formula	symmetry	method	result
triclinic C15H17N5S2	P-1	DFT-HSE06	calculated bandgap 2.9 eV
monoclinic Na2(O2)Cl	C2/m	DFT-r2SCAN	average atomic basin volume of sodium from Bader analysis 8.9 Å^3; average atomic basin volume of chlorine from Bader analysis 35.1 Å^3; average atomic basin volume of oxygen from Bader analysis 16.0 Å^3